Calculated properties

Q: What does r2SCAN+DMFT at 600 K with a fixed double counting, paramagnetic, with an assumed rate for phonons give for LiPd₇ intermetallic (space group Fm3̄m) (remark: with mostly assumed scattering)?
A: The dc resistivity ρ at T = 600 K (DMFT) is 22 μΩ-cm and the thermoelectric power calculated within DMFT at 600 K is -25.5 μV/K.

Q: What does r2SCAN+DMFT at 600 K with a fixed double counting, paramagnetic, with an assumed rate for phonons give for awaruite (FeNi₃)?
A: The dc resistivity ρ at T = 600 K (DMFT) is 95 μΩ-cm.

Task: estimate the r2SCAN+DMFT at 600 K with a fixed double counting, paramagnetic, with an assumed rate for phonons result for Fe₄Zn₉ intermetallic (space group I4̄3m).
Answer: dc resistivity ρ at T = 600 K (DMFT) 169 μΩ-cm

Task: estimate the r2SCAN+DMFT at 600 K with a fixed double counting, paramagnetic, with an assumed rate for phonons result for the neodymium iron phosphide NdFe₂P₂ (space group I4/mmm) (remark: with mostly assumed scattering).
Answer: dc resistivity ρ at T = 600 K (DMFT) 52.3 μΩ-cm and Seebeck coefficient S of the paramagnetic phase at T = 600 K from DMFT -30 μV/K